With r2SCAN, we obtain for TiIr2Ga (space group Fm-3m, cubic) a DOS within ~0.2 eV of E_F of 1.231 states/eV per atom and a mean Fermi speed of 1.872 10⁵ m/s.